Within r2SCAN meta-GGA, GaSb (F-43m) ([110] tensile deformation with full transverse and shear relaxation) is found to have a volume strain εV in tension at ε = 25% of 6.4 % and a volume strain εV in tension at ε = 27.5% of 4.8 %. Within HSE06 ΔSCF on r2SCAN+rVV10 geometries, a Ti atom (in C6H18N3O3Ti; bonded to 3 N, and to O of the surface) of the adsorbed product of the step O-Ti(NMe2)3* + O3 → O-Ti(NMe2)2(NMeCH2-OOOH)* (earlier: Ti(NMe2)4 binds at O-H and loses NMe2 as HNMe2) on hydroxyl-covered anatase TiO2(001) with a terminal OH density of 4.7 × 10¹⁴ cm⁻² (adsorbed at an areal density of 0.78/nm²) (remark: its lab check passed, but had no case like this; the real surface's full reconstruction is left out; the product may have lower forms; less sure for a transition metal in a compound) is found to have a ΔEB(Ti 2p3/2) relative to the substrate line of -2.40 eV. gaseous InF2Cl (name: chlorodifluoroindium) was studied in binary-encounter-Bethe (BEB) theory on G0W0 levels//ωB97X-D3(BJ) (remark: not checked against measurements), where its total electron-impact ionization cross section at 15 eV equals 0.493 Å², its total electron-impact ionization cross section at 20 eV equals 2.31 Å², its total electron-impact ionization cross section at 30 eV equals 5.01 Å², its total electron-impact ionization cross section at 50 eV equals 7.88 Å², its total electron-impact ionization cross section at 70 eV equals 8.90 Å² and its total electron-impact ionization cross section at 100 eV equals 9.20 Å². the splitting of adsorbed CoCl2 into adsorbed CoCl and one chlorine adatom on Si-terminated CoSi2(111) with silicon predeposited at an areal density of 16.1 atoms/nm² (A = 1.12 nm²) was studied in optB88-vdW//rev-vdW-DF2 (remark: the same calculation in rev-vdW-DF2 missed its lab check on clean surfaces' barriers; it may split as it lands), where its forward activation barrier from the adsorbed reactant equals 0.77 eV. Within HSE06 hybrid DFT, N_O–Zr_La in hexagonal La2O3 (P-3m1) (charge +1, spin 1/2, on the O site with 6 La at a mean 2.73 Å, about C1 symmetry, nucleus: O with 4 La at 2.36 to 2.50 Å, 4.87 Å from the atom with the most spin) (remark: this charge is never the stable one) is found to have a p-orbital spin population in the atom's PAW sphere of 0.010 electrons. Within r2SCAN meta-GGA, Ga_Ti in rhombohedral BaTiO3 is found to have an off-centre displacement of the Ga atom at charge +1 of 0.31 Å. As_N–Ca_Ga in wurtzite GaN (spin-1/2 defect with charge 0 in a roughly C_3v configuration) was studied in HSE06 hybrid DFT, where its total arsenic spin population equals 0.61 electrons, its total calcium spin population equals 0.09 electrons, its total gallium spin population equals 0.04 electrons and its total nitrogen spin population equals 0.26 electrons. Within r2SCAN meta-GGA, an O vacancy with added 2 F near the interface of amorphous SiO2 on amorphous InGaZnO4 (6.3 Å into the amorphous InGaZnO4 from interface 2) (remark: one site in one model; an unsure charge correction; a lower structure may be missing; its depth differs with its charge; not checked against measurements) is found to have a binding energy of 2 F relative to free atoms (positive = bound), with the Fermi level at the valence band maximum of amorphous InGaZnO4 of 5.81 eV, a total energy gain from adding 2 free F atoms, with the Fermi level in the middle of the gap of amorphous InGaZnO4 of 7.32 eV and a total energy gain from adding 2 free F atoms, with the Fermi level at the bottom of the conduction band of amorphous InGaZnO4 of 8.83 eV. Within GGA-PBEsol, a 6-atom magnesium cluster supported on monolayer PtSe2 in the 1T phase (most stable configuration found, no reaction with the surface) (remark: the same calculation in r2SCAN+rVV10 missed its lab check; a larger cell may hold a lower, longer shape; rests on an intact structure that is metastable against reacting with the surface) is found to have an energy gain per atom on clustering of isolated adatoms (positive if clustering is favourable) of 0.21 eV, an E_(N−1) + E1 − EN (adsorbed clusters and isolated adatom) of 0.34 eV, a formation energy per atom relative to the bulk metal of 0.55 eV, an Eb/n relative to isolated gas-phase atoms (positive = bound) of 1.17 eV, a splitting energy into 4-atom + 2-atom adsorbed clusters of 0.70 eV and a splitting energy into 3-atom + 3-atom adsorbed clusters of 0.67 eV. Within optB88-vdW//rev-vdW-DF2, Al(Me-amd)I2 adsorbed on Al/Cu-terminated η2-CuAl(001) (axes b < c < a) (Me-amd: N,N'-dimethylacetamidinate) (remark: the same calculation in rev-vdW-DF2 missed its lab check on binding energies) is found to have a free energy of adsorption with harmonic vibrational contributions at 200 °C and 10 Pa of -1.19 eV, a free energy of adsorption with harmonic vibrational contributions at 300 °C and 10 Pa of -0.83 eV and a free energy of adsorption with harmonic vibrational contributions at 400 °C and 10 Pa of -0.47 eV. Nb_Ge in argutite (GeO2) was studied in HSE06 hybrid DFT (remark: less sure for a partly filled d or f shell; the host's gap may be too narrow; this method missed its lab check), where its transition level ε(+1/0) measured from the VBM equals 2.88 eV and its transition level ε(+1/0) measured down from the CBM equals 0.89 eV. Within r2SCAN meta-GGA, C_i in Os (P63/mmc) (most stable position, C coordination: 6 Os) is found to have a shortest carbon-osmium distance of 2.03 Å and a distance from C to the nearest ideal Os lattice site of 1.92 Å.